First-principles data

Cd8Mg2S6Te3Se in No. 6 by PBEsol → electron band mass 0.10 m0